First-principles data

compound; space group; system; method; remark; result
LaP2O4I; P4/mmm; -; MACE-MPA-0 (machine-learned potential); -; average volume per atom 15.3 Å3/atom
Li₂Sr₂BrCl₅; P1, no. 1; at the lattice parameters of Li₂Ca₂BrCl₅; HSE; -; "average nearest-neighbor distance 2.543 Å; mean bond length between the Sr site and its 6 nearest neighbours 2.899 Å"
Sn₃PbS₈; P422, no. 89; -; HSE; doubtful: it includes the strain energy of another functional's geometry; formation enthalpy -0.19 eV/atom
HfAu₂Cu; P4/mmm, no. 123; at the lattice parameters of TaAu₂Cu; HSE; doubtful; avg. Fermi velocity v_F 7.729 10⁵ m/s
La₅AuS₈; I4̄, no. 82; -; B1WC; -; computed energy band gap 1.84 eV
HfTi₃P₄; Pm3̄m, no. 221; -; GGA-PBEsol; -; formation enthalpy -1.19 eV/atom
CuSnAsSb; R3m, no. 160; -; SevenNet-l3i5 (machine-learned potential); without LO-TO splitting; top zone-centre optical mode 211 cm^-1
Ta₅W₄; P3̄m1, no. 164; -; r²SCAN; -; average DOS within approximately ±0.2 eV of the Fermi level 0.801 states/eV per atom